DFT results

Ca3Cu7Zn2 in R-3m | HSE06 | theoretical energy band gap 0.0 eV
chalcopyrite zinc tin arsenide | PBE0-1/3 | theoretical largest gap near EF 1.688 eV | theoretical energy of the lowest unoccupied state relative to the highest occupied state 1.688 eV [lab value: band gap 0.73 eV]
In3Al2NP4 in Cm, No. 8, neutral P vacancy (next to 2 Al and 2 In), 30-atom cell, from the pure elements | r2SCAN+D3(BJ) (remark: doubtful: it includes the strain energy of another functional's geometry) | formation energy E_f 3.2 eV
ordered AlP0.2Sb0.2As0.6 in Cm, No. 8 | SCAN | me* 0.33 m_0
SrGa2O4 (strontium gallate) in I-42d, No. 122 | DD-r2SCANH | theoretical largest gap near EF 6.126 eV | theoretical energy of the lowest unoccupied state relative to the highest occupied state 6.126 eV [lab value: SrGa2O4 (phase not stated): optical gap 4.7 eV (optical absorption)]
CoPdNi in C2/m, (100) surface, 5.3 Å film | r2SCAN+rVV10 | magnetization M 1.1 μB/atom
InSeO3F in P2_1/m, No. 11, (010) slab, 10.2 Å film | SevenNet-0 (machine-learned potential) | E_surf 0.2 J m-2
CePd2In in P6_3/mmc, No. 194, (10-10) slab, 8.0 Å film | PBEsol | magnetization M 0.2 μB/atom
V6Ge2P in P31m, No. 157, neutral vanadium on the Ge site, 27-atom cell | r2SCAN+D3(BJ) | electronic density of states near the Fermi level (within about 0.4 eV) 0.709 states/eV per atom
Ni7Sn in P-6m2, neutral Ni vacancy (site 1 of 3), 24-atom cell, Ni-rich | MACE-MPA-0 (machine-learned potential) | formation energy E_f 1.7 eV
Pb3SnSSe3 in Amm2, No. 38, neutral S on the Sn site, 32-atom cell | HSE06 | theoretical largest gap near EF 0.684 eV | theoretical energy of the lowest unoccupied state relative to the highest occupied state 0.684 eV
ordered Cd0.8Zn0.2S0.2Te0.5Se0.3 in C2, No. 5 | Stillinger-Weber (force field) | S-wave velocity of the polycrystalline material 2.165 km/s | Debye temperature (elastic) 233.9 K
V3S4 (trivanadium tetrasulfide) in C2/m, No. 12 | HSE06 | theoretical energy band gap 0.0 eV
Hf5NbIn2 in C2/m, No. 12, substitutional Zn impurity at the In site, 1 in 8 | PBEsol (remark: doubtful: it relaxed to a cell whose proportions differ from the given one's by over 8%) | substitution energy E_sub 0.4 eV
ScPt2Zn3 in P6/mmm, No. 191 | MS-PBEl | electronic density of states near the Fermi level (within about 0.4 eV) 0.472 states/eV per atom
Rb2PBr5 in I4mm, (100) surface, 11.6 Å film | mBEEF | E_vac − E_VBM 6.1 eV
PtSe2Br2 in C2/m, sheet, 2 layers | r2SCAN+rVV10 | E_vac − E_VBM 6.3 eV
MoIr3 in P63/mmc, Cr substituting for Mo, 1 in 6 | HSE06 (remark: doubtful: it includes the strain energy of another functional's geometry) | substitution energy E_sub 2.0 eV
Ag2Al in P-62m, No. 189 | OFR2 | electronic density of states near the Fermi level (within about 0.4 eV) 0.267 states/eV per atom
ordered ZnSn0.5Si0.5As2 in I-4, No. 82, substitutional Cu impurity at the Zn site (site 1 of 2), 1 in 8 | PBEsol (remark: doubtful) | substitution energy E_sub 0.8 eV
RbGaPH in P3m1, No. 156, substitutional Cs impurity at the Rb site, 1 in 9 | r2SCAN | substitution energy E_sub 0.1 eV
YScCu2O2Se2 in P4mm, No. 99 | SevenNet-0 (machine-learned potential) | volume per atom 16 Å3/atom
NbCrNi14 in P4/mmm, No. 123 | LDA | electronic density of states near the Fermi level (within about 0.4 eV) 1.573 states/eV per atom | spin polarisation of the electronic states near the Fermi level -12.23 % | maximum site-projected spin moment 0.422 μ_B
NaTaOCl4 in C2/m, No. 12, isolated sheet, 2 layers | HSE06+D3 | mean nearest-neighbor separation 2.313 Å | thickness between the outermost atoms 10.28 Å